Calculated properties

Task: estimate the r2SCAN+rVV10 result for the (01-15) surface of Pd3Pb2S2 in R-3m.
Answer: E_vac − EF 4.5 eV

Q: What does r2SCAN+rVV10 give for the (01-18) surface plane of Ge3Te4 in R-3m?
A: The E_vac − EF is 4.6 eV.

Task: estimate the r2SCAN result for the (211) surface plane of Fe8Si in I4/mmm.
Answer: E_vac − EF 4.0 eV

Task: estimate the r2SCAN+rVV10 result for the (110) surface plane of BiPtY in F-43m.
Answer: E_vac − EF 3.6 eV

Q: What does r2SCAN give for the (111) surface of CaSc4Au5 in P4/mmm?
A: The E_vac − EF is 3.4 eV.

Q: What does r2SCAN give for the (331) surface plane of AlFeCo2 in Fm-3m?
A: The E_vac − EF is 4.5 eV.

Task: estimate the r2SCAN result for the (211) surface plane of Ta4Sr3O12 in Im-3m.
Answer: E_vac − EF 2.8 eV

Q: What does r2SCAN give for the (101) surface plane of NbZr2C in C2/m?
A: The E_vac − EF is 3.5 eV.

Task: estimate the r2SCAN result for the (110) surface plane of Zr2N in P42/mnm.
Answer: E_vac − EF 3.3 eV

Task: estimate the r2SCAN result for the (14-50) surface plane of Co3Ti4 in R-3.
Answer: E_vac − EF 4.2 eV

Task: estimate the r2SCAN result for the (01-15) surface plane of Pt4Ir in R-3m.
Answer: E_vac − EF 5.7 eV

Q: What does r2SCAN give for the (100) surface plane of ZnMg3Ca in P21/m?
A: The E_vac − EF is 3.1 eV.

Task: estimate the PBEsol result for the (001) surface plane of Pd3Hf2P3 in Pnma.
Answer: E_vac − EF 4.6 eV

Task: estimate the r2SCAN result for the (100) surface plane of Sn7Ni3 in Im-3m (no spin).
Answer: E_vac − EF 4.2 eV

Task: estimate the r2SCAN result for the (21-30) surface plane of Na2K in P63/mmc.
Answer: E_vac − EF 2.5 eV

Task: estimate the r2SCAN result for the (11-20) surface of Fe2Co3Ga in P-3m1.
Answer: E_vac − EF 4.8 eV